Simulation summary

crystal; symmetry; case; functional; remark; result
monoclinic Ba₄Ge₂O; P2₁/m; Al substitutional on Ge (site 1 of 2), 1/8 substitution; HSE06; -; average DOS within approximately ±0.4 eV of the Fermi level 0.296 states/eV per atom
monoclinic Ba₂BiSbO₆; C2/m; Ge substitutional on Bi, 1/4 substitution; rev-vdW-DF2; doubtful: it includes the strain energy of another functional's geometry; energy of substitution 0.44 eV
tetragonal Fe₂ZnAl; I4̄m2; (100) face, 5.4 Å thick film; r2SCAN+rVV10; -; workfunction 4.50 eV
orthorhombic La₂Pt₃InGa₄; C222; Pb substitutional on Ga (site 1 of 3), 1/12 substitution; rMS-RPBEl; -; average DOS within approximately ±0.4 eV of the Fermi level 0.513 states/eV per atom
rhombohedral Au₅In; R32; -; r2SCAN; -; "crystal density 16.77 g/cm³; average nearest-neighbor distance ⟨dNN⟩ 2.902 Å; lattice constant a 5.043 Å; c-axis lattice parameter 14.83 Å; average distance from Au to its 12 nearest neighbors 2.950 Å"
monoclinic Ti₅MoC₆; C2/m; (010) face, 9.1 Å thick film; PET-OMat-S (machine-learned potential); -; E_surf 3.17 J/m^2
trigonal RuCu₃Al₆; P3m1; neutral Cu vacancy (site 3 of 3), vs. pure elements, 30 atoms/cell; PBEsol; -; defect formation enthalpy ΔHf 1.41 eV
monoclinic CoCrP₂; P2₁/m; (001) face, 17.3 Å thick film; PBEsol; -; E_surf 2.24 J/m^2
MgCd2Te3; Cc; -; HSE06; -; calculated smallest valence-to-conduction band gap at the same k-point 2.079 eV
rhombohedral Ti₂GaC; R3̄m; neutral C vacancy, vs. pure elements, 28 atoms/cell; SevenNet-l3i5 (machine-learned potential); -; defect formation enthalpy ΔHf 2.74 eV
orthorhombic VMoGe₄; Cmme; -; r2SCAN; -; "average DOS within approximately ±0.4 eV of the Fermi level 0.353 states/eV per atom; Hill-averaged shear modulus GH 130.3 GPa; VRH-averaged elastic modulus E 307.8 GPa; ν (Hill average) 0.181; polycrystalline P-wave velocity 6.390 km/s; transverse wave speed cT in a polycrystalline solid 3.988 km/s"
cubic MoCu₃Se₄; P4̄3m; neutral Se vacancy, 32-site supercell; vdW-DF-cx; doubtful: the average over energy may be far from the value at the Fermi level itself, and can even change the other way; average DOS within approximately ±0.4 eV of the Fermi level 0.594 states/eV per atom
monoclinic Ni₂Zr₃Ge₄; C2/m; -; PET-OMat-S (machine-learned potential); without LO-TO splitting; top zone-centre optical mode 296 cm⁻¹
tetragonal In₃Sn; I4/mmm; -; r2SCAN; -; cell volume per atom 26.5 Å³ per atom
Sc6ZnAl5; Cmmm; (010) surface, 14.2 Å film; HSE06; -; calculated band gap 0.00 eV
Au5Sn; R32; (10-10) surface, 5.9 Å film; PBEsol; -; average DOS within approximately ±0.2 eV of the Fermi level 0.333 states/eV per atom
monoclinic Ca₃Hf₂TaN₆; C2/m; -; HSE06; -; average DOS within approximately ±0.4 eV of the Fermi level 0.132 states/eV per atom
A15 Cr₃Ir; -; Ta substitutional on Cr, 1/24 substitution; r2SCAN; -; average DOS within approximately ±0.4 eV of the Fermi level 1.297 states/eV per atom
cubic RhIn₂; Fm3̄m; (111) face, 10.9 Å thick film; PET-OMAD-S (machine-learned potential); -; E_surf 0.87 J/m^2
tetragonal indium arsenate; I4₁/amd; (100) face, 10.3 Å thick film; HSE06; -; E_surf 0.49 J/m^2
ZrBr2Cl; Amm2; neutral Cl vacancy, 32-atom cell, from the pure elements; rev-vdW-DF2; -; defect formation enthalpy ΔHf 4.26 eV
tetragonal RuZnSn₄; I4/mcm; -; HSE03; doubtful; average DOS within approximately ±0.4 eV of the Fermi level 0.239 states/eV per atom
hexagonal GdPdTl; P6̄2m; (101̄0) face, 6.7 Å thick film; HISS; -; workfunction 3.46 eV
tetragonal Hf₃MoRu₂; P4/mmm; (110) face, 4.5 Å thick film; HSE06; -; calculated band gap 0.00 eV
tetragonal Sr₂ZnGa₄Ge₃; P4̄m2; neutral Ge-on-Ga antisite (site 3 of 3), 30-site supercell; PBEsol; -; average DOS within approximately ±0.4 eV of the Fermi level 0.293 states/eV per atom
IrFe8; I4/mmm; -; optPBE-vdW; doubtful: it includes the strain energy of another functional's geometry; E_f 0.09 eV atom⁻¹
tetragonal CaRhSi; P4/nmm; In substitutional on Si, 1/8 substitution; optB86b-vdW; -; average DOS within approximately ±0.4 eV of the Fermi level 0.530 states/eV per atom
linzhiite (iron disilicide); -; Ir substitutional on Si, 1/16 substitution; TASK; -; average DOS within approximately ±0.4 eV of the Fermi level 0.316 states/eV per atom
hexagonal ZrTa₂AlC₂; P6₃/mmc; Nb substitutional on Zr, 1/8 substitution; PBEsol; -; energy of substitution 0.61 eV
TiNi4P2; P42/mnm; -; PBEsol; -; B0 217 GPa
monoclinic Y₄CuIn; P2₁/m; (010) face, 10.4 Å thick film; HSE06; -; workfunction 2.59 eV
cotunnite-type calcium hydride; -; -; DD-RSH-CAM; -; calculated band gap 4.87 eV